ferroelectric orthorhombic hafnium oxide, substitutional Si impurity at the Hf site (SiHf), charge -1, C1 symmetry, local vibrational mode: the only one, mainly a stretch of O-Si by HSE06 at r²SCAN's lattice (remark: its lab check passed, but had no case like this; may lie within the host's longitudinal optical band) => harm. freq. 838 1/cm